Calculated properties

Formula  Symmetry  System  Functional  Result
In4AlP2Sb3  Cm  (010) surface, 8.7 Å film  HISS  calculated direct band gap 1.751 eV
ordered Zr2Ge0.5Si0.5  P4/mcc  H_i (q = 0) center, 24-atom supercell  r2SCAN  maximum atomic displacement in the host lattice 0.045 angstrom
ordered In0.5Al0.5N  Pmm2  Cd_In center (site 1 of 2), on 1 of 12 sublattice sites  PBEsol  energy of substitution 2.06 eV
V3Ru2Ga2  R-3m  -  PET-OMAD-S (machine-learned potential)  formation energy per atom -0.33 eV per atom